DFT results

crystal & system & functional & remark & thermochemical onset at 0 K [eV] \\
\hline
gas-phase dissociative ionization e⁻ + ZnH(tBu) → Zn(tBu) + H⁺ + 2 e⁻ & - & CCSD(T)//ωB97X-D3(BJ) & not checked against measurements & 16.81 \\
ionizing electron–ZrCl$_4$(C$_2$H$_4$) collision producing ZrCl$_4$ + C$_2$H$_4$⁺ + 2e in the gas phase & - & B2GP-PLYP-D3(BJ)//ωB97X-D3(BJ) & not checked against measurements & 10.52 \\
gas-phase DEA reaction SnH$_3$Br + e⁻ → SnH$_2$Br + H⁻ & - & PBE0-D3(BJ)//ωB97X-D3(BJ) & not checked against measurements & 2.41 \\
gas-phase dissociative electron attachment e⁻ + Mo(NtBu)2Br → Mo(NtBu)Br⁻ + NtBu & - & PBE0-D3(BJ)//ωB97X-D3(BJ) & not checked against measurements & 3.24 \\
dissociative electron attachment to gas-phase AlH yielding H⁻ and Al & - & r2SCAN-D4//ωB97X-D3(BJ) & not checked against measurements & 2.22 \\
gas-phase dissociative electron attachment e⁻ + InH(OiPr) → In(OiPr) + H⁻ & - & B2GP-PLYP-D3(BJ)//ωB97X-D3(BJ) & not checked against measurements & 0.22 \\
the gas-phase dissociative electron attachment e⁻ + AlHI2 → AlI2⁻ + H & - & PBE0-D3(BJ)//ωB97X-D3(BJ) & not checked against measurements & 0.64 \\
the gas-phase ion-pair formation e⁻ + AlCl2(OtBu) → AlCl2⁻ + OtBu⁺ (rearranged) + e⁻ & - & PBE0-D3(BJ)//ωB97X-D3(BJ) & not checked against measurements & 8.35 \\
gas-phase dissociative ionization e⁻ + Ge(OH)(OiPr) → Ge(OiPr) + OH⁺ + 2 e⁻ & - & r2SCAN-D4//ωB97X-D3(BJ) & not checked against measurements & 17.43 \\
gas-phase dissociative electron attachment e⁻ + TaCl2(NMe2) → TaCl2 + NMe2⁻ & - & r2SCAN-D4//ωB97X-D3(BJ) & not checked against measurements; a ground state's spin is unsure & 3.51 \\
gas-phase dissociative electron attachment e⁻ + nPrOH → CH3CH2CHOH⁻ + H & parent molecule: 1-propanol & ωB97M-V//ωB97X-D3(BJ) & not checked against measurements & 4.12 \\
the gas-phase dissociative electron attachment e⁻ + Nb(NMe2) → Nb⁻ + NMe2 & - & ωB97M-V//ωB97X-D3(BJ) & not checked against measurements; an atom's spin-orbit lowering may be too small & 2.65 \\
the gas-phase dissociative electron attachment e⁻ + SiH2(PMe3) → SiH2⁻ + PMe3 & - & CCSD(T)//ωB97X-D3(BJ) & not checked against measurements & 0.54 \\
CoH$_2$⁺ (rearranged) + F + 2e⁻ channel in the electron ionization of gas-phase CoH$_2$F & - & r2SCAN-D4//ωB97X-D3(BJ) & not checked against measurements; a ground state's spin is unsure; a species has a lower, rearranged form & 11.31 \\
the gas-phase dissociative ionization e⁻ + HfF → Hf + F⁺ + 2 e⁻ & - & PBE0-D3(BJ)//ωB97X-D3(BJ) & not checked against measurements; an atom's spin-orbit lowering may be too small & 24.18 \\
the gas-phase dissociative electron attachment e⁻ + WCl5(AsH3) → WCl4(AsH3) + Cl⁻ & - & r2SCAN-D4//ωB97X-D3(BJ) & not checked against measurements & -0.74 \\
the gas-phase ion-pair formation e⁻ + SiMe2F2 → SiMeF2⁺ + CH3⁻ + e⁻ & - & CCSD(T)//ωB97X-D3(BJ) & not checked against measurements & 11.79 \\
process CFCl$_2$(g) + e⁻ → CFCl(g) + Cl⁺(g) + 2e⁻ & - & PBE0-D3(BJ)//ωB97X-D3(BJ) & not checked against measurements & 15.78 \\
gas-phase ion-pair formation e⁻ + InMe2(NEtMe) → InMe2⁻ + NEtMe⁺ (rearranged) + e⁻ & - & ωB97M-V//ωB97X-D3(BJ) & not checked against measurements & 6.63 \\
gas-phase dissociative electron attachment e⁻ + Mg(vinyl)2 → Mg(vinyl)⁻ + C2H3 & - & CCSD(T)//ωB97X-D3(BJ) & not checked against measurements & 2.07 \\
electron-induced gas-phase heterolysis of Sc(SiH$_3$)$_3$ to Sc(SiH$_3$)$_2$⁺ and SiH$_3$⁻ with rearrangement of the cation & - & CCSD(T)//ωB97X-D3(BJ) & not checked against measurements & 7.43 \\
gas-phase dissociative ionization e⁻ + SnMe2(OH)2 → SnMe(OH)2⁺ + CH3 + 2 e⁻ & - & CCSD(T)//ωB97X-D3(BJ) & not checked against measurements & 10.16 \\
dissociative electron attachment to gas-phase WH$_2$F$_4$ yielding WHF$_4$⁻ + H & - & PBE0-D3(BJ)//ωB97X-D3(BJ) & not checked against measurements & -0.18 \\
the gas-phase dissociative ionization e⁻ + IrCp(chd) → IrCp + chd⁺ + 2 e⁻ & chd: 1,3-cyclohexadiene & B2GP-PLYP-D3(BJ)//ωB97X-D3(BJ) & not checked against measurements & 13.21 \\